Computed values

crystal; system; functional; remark; result
W substituting for Al at the coincidence interface of Al₃Sc(111) with N-terminated TiN(111); A = 0.87 nm² per solute, coincidence lattice of 1:4 surface meshes, azimuthal rotation 0°, TiN strained by -3.4% and -3.4%; r2SCAN; "not checked against measurements; an idealized interface, with no sites tried inside the TiN; a lower, rearranged form isn't counted"; segregation energy from a substitutional site in bulk Al3Sc (negative if bound) (most stable site) -0.12 eV
Ru substituting for Sc at the coincidence interface of Al₃Sc(111) with N-terminated wurtzite AlN(0001̄); solute at an Sc site, 3.2 Å from the interface plane, 1.16 nm² of interface per solute atom, matching 4:13 surface unit cells, rotated 13.9°, AlN at 3.2% and 3.2% strain; r2SCAN; "not checked against measurements; an idealized interface, with no sites tried inside the AlN"; segregation energy from a substitutional site in bulk Al3Sc (negative if bound) -0.45 eV
Co replacing Al at the Σ11(113)[11̄0] symmetric tilt GB of L1_2-Al₃Sc; 1 solute atom per 1.11 nm²; RPBE; not checked against measurements; segregation energy from a substitutional site in bulk Al3Sc (negative if bound) (most stable site) 0.21 eV
Ti on the Sc site at the coincidence interface between Al₃Sc(111) and O-terminated α-quartz SiO₂(0001); solute at an Sc site, 0.6 Å from the interface plane, 0.87 nm² of interface per solute atom, matching 3:4 surface unit cells, rotated 30°, SiO₂ at 1.7% and 1.7% strain; r2SCAN; "not checked against measurements; an idealized interface, with no sites tried inside the SiO2; the partner has distorted; a lower structure may exist"; segregation energy from a substitutional site in bulk Al3Sc (negative if bound) 0.99 eV
Si substituting for Al at the coincidence interface of Al3Sc(111) with Si-terminated 3C-SiC(111); one solute atom per 1.16 nm², matched at 4:13 surface cells, rotated by 13.9°, SiC strained by 4.1% and 4.1%; PBEsol; "not checked against measurements; an idealized interface, with no sites tried inside the SiC"; segregation energy from a substitutional site in bulk Al3Sc (negative if bound) (most stable site) -0.35 eV
Ti substituting for Sc at the coincidence interface of Al3Sc(111) with Ru(0001); substituting on the most compressed Sc site, one solute atom per 0.87 nm², matched at 3:13 surface cells, rotated by 16.1°, Ru strained by 2.7% and 2.7%; r2SCAN; "not checked against measurements; an idealized interface, with no sites tried inside the Ru"; segregation energy from a substitutional site in bulk Al3Sc (negative if bound) -0.33 eV
cobalt on Sc sites in the Al₃Sc(111) / N-terminated WC-type TaN(0001) coincidence interface; A = 0.87 nm² per solute, coincidence lattice of 1:4 surface meshes, azimuthal rotation 0°, TaN strained by -1.6% and -1.6%; PBEsol; "not checked against measurements; an idealized interface, with no sites tried inside the TaN; the solute relaxes over 1 Å off that site"; segregation energy from a substitutional site in bulk Al3Sc (negative if bound) (most stable site) -0.62 eV